{"compound": "Rh5In6", "space_group": "No. 71", "system": "(001) surface, 6.8 Å film", "method": "r2SCAN", "WF [eV]": 4.49}
{"compound": "Ga2SeS", "space_group": "No. 8", "system": "freestanding sheet, 2 layers", "method": "r²SCAN+D3(BJ)", "computed smallest direct gap [eV]": 2.247}
{"compound": "Ta2Al", "space_group": "No. 140", "system": "(101) surface, 5.9 Å film", "method": "WC", "DOS within ~0.2 eV of EF [states/eV per atom]": 0.886}
{"compound": "CrIr4", "system": "(110)-oriented slab, about 8 Å thick ({210} on the underlying cubic axes), with Co for the outermost Ir", "method": "HSE06", "computed Eg [eV]": 0.00}
{"compound": "BaCu2S2", "space_group": "No. 62", "system": "(001) surface, 5.1 Å film", "method": "PBEsol", "E_vac − E_VBM [eV]": 3.74}
{"compound": "MgAg2MnO4", "space_group": "No. 10", "system": "neutral manganese vacancy, 32-atom cell, from the pure elements", "method": "PBEsol", "remark": "doubtful", "defect formation enthalpy ΔHf [eV]": 7.73}
{"compound": "V3Ru4Zn", "space_group": "No. 166", "system": "(11-20) surface, 8.4 Å film", "method": "HSE06", "remark": "doubtful: it includes the strain energy of another functional's geometry", "γ_surf [J/m^2]": 2.75}
{"compound": "ScMn3Ni8", "space_group": "P3m1", "method": "PBEsol", "unit-cell edge length a [Å]": 4.674, "unit-cell parameter c [Å]": 7.602}
{"compound": "YSb4Te7", "space_group": "No. 164", "method": "r²SCAN+D3(BJ)", "unit-cell edge length a [Å]": 4.353, "unit-cell parameter c [Å]": 23.94}
{"compound": "TaNbW2", "space_group": "No. 123", "system": "(110) surface, 11.3 Å film", "method": "PBEsol", "DOS within ~0.2 eV of EF [states/eV per atom]": 0.779}
{"compound": "AgAlSeS", "space_group": "No. 24", "method": "GAM", "remark": "doubtful: the cell is unstable against strain in DFT", "modulus of rigidity (Hill average) [GPa]": 19.63, "modulus of elasticity (Hill average) [GPa]": 51.66, "Hill-averaged Poisson ratio": 0.316, "vL (polycrystal) [km/s]": 4.183, "aggregate shear-wave velocity VS [km/s]": 2.170, "θD from elastic constants [K]": 249.0}
{"compound": "Hf3RhCoCuAl3", "space_group": "No. 174", "system": "neutral antisite copper on the hafnium sublattice, 27-atom cell", "method": "r2SCAN", "DOS within ~0.4 eV of EF [states/eV per atom]": 0.459}
{"compound": "HfSiC2", "space_group": "No. 156", "system": "neutral carbon vacancy (site 3 of 8), 48-atom cell, from the pure elements", "method": "r2SCAN", "defect formation enthalpy ΔHf [eV]": 3.46}
{"compound": "Hf6In2N", "space_group": "No. 164", "system": "(0001) surface, 10.2 Å film", "method": "HSE06", "WF [eV]": 4.31}
{"compound": "NbCuAl", "space_group": "No. 107", "system": "(100) surface, 8.6 Å film", "method": "r2SCAN", "DOS within ~0.2 eV of EF [states/eV per atom]": 0.328}
{"compound": "FeTi2Si2", "space_group": "C2/m", "method": "PBEsol", "bulk elastic modulus [GPa]": 174}
{"compound": "Hf2CrN3", "space_group": "No. 164", "system": "iron dopant on a chromium site, 1 in 8", "method": "PBEsol", "substitution energy [eV]": 1.03}
{"compound": "Ir3Ni", "space_group": "No. 187", "method": "BLYP", "DOS within ~0.2 eV of EF [states/eV per atom]": 1.400, "average vF [10⁵ m/s]": 3.418}
{"compound": "CaRh2GeP", "space_group": "No. 107", "system": "neutral antisite phosphorus on the germanium sublattice, 25-atom cell, from the pure elements", "method": "MACE-MPA-0 (machine-learned potential)", "defect formation enthalpy ΔHf [eV]": -0.15}
{"compound": "Hf6PtTe2", "space_group": "P-62m", "system": "(10-10) surface, 6.6 Å film", "method": "PBEsol", "γ_surf [J/m^2]": 1.39}
{"compound": "Zr5TaRu8AlGa", "space_group": "P2/m", "method": "r2SCAN", "mean interatomic distance between gallium and its 14 nearest neighbouring atoms [Å]": 2.929, "mean interatomic distance between aluminum and its 14 nearest neighbouring atoms [Å]": 2.920}
{"compound": "Sc8PdCu2", "space_group": "C2/m", "system": "neutral Cu vacancy, 33-atom cell, from the pure elements", "method": "HSE06", "remark": "doubtful: it includes the strain energy of another functional's geometry", "defect formation enthalpy ΔHf [eV]": 1.29}
{"compound": "Fr2MoCl6", "space_group": "No. 225", "system": "neutral chlorine vacancy, 36-atom cell", "method": "r2SCAN", "remark": "doubtful: the cells may differ in a second way, such as a distortion that only some of them made, so their differences needn't come from the stated change", "DOS within ~0.4 eV of EF [states/eV per atom]": 0.328}
{"compound": "CoPtNi3Al3", "space_group": "No. 99", "system": "(110) surface, 10.0 Å film", "method": "PBEsol", "computed Eg [eV]": 0.00}
{"compound": "NaGeSb", "space_group": "No. 186", "system": "(10-10) surface, 3.5 Å film", "method": "HSE06", "E_vac − E_CBM [eV]": 3.90}
{"compound": "Co5Al", "space_group": "No. 189", "system": "(10-10) surface, 3.7 Å film", "method": "HSE06", "computed Eg [eV]": 0.00}
{"compound": "TiNi2Cu", "space_group": "Pmmn", "system": "Nb substituting for Ti, 1 in 8", "method": "vdW-DF3-opt1", "DOS within ~0.4 eV of EF [states/eV per atom]": 0.559}
{"compound": "ScZr4In5", "space_group": "No. 123", "system": "neutral indium vacancy (site 2 of 3), 40-atom cell", "method": "PBEsol", "DOS within ~0.4 eV of EF [states/eV per atom]": 0.742}
{"compound": "MgPd2Zn", "space_group": "No. 123", "method": "PET-OMat-S (machine-learned potential)", "modulus of rigidity (Hill average) [GPa]": 48.85, "modulus of elasticity (Hill average) [GPa]": 128.5, "elastic stiffness coefficient c11 [GPa]": 174.2, "elastic stiffness coefficient c12 [GPa]": 76.76, "elastic stiffness coefficient c13 [GPa]": 100.0, "elastic stiffness coefficient c33 [GPa]": 140.8}
{"compound": "MoNiCu", "space_group": "No. 187", "method": "r2SCAN", "DOS within ~0.4 eV of EF [states/eV per atom]": 0.447}
{"compound": "Sc2CoSiGe", "space_group": "No. 12", "system": "(010) surface, 5.9 Å film", "method": "GAM", "WF [eV]": 3.75}
{"compound": "Sn2Ge3", "space_group": "No. 5", "system": "bismuth dopant on a tin site (next to 2 Ge and 2 Sn), 1 in 12", "method": "PBEsol", "DOS within ~0.4 eV of EF [states/eV per atom]": 0.157}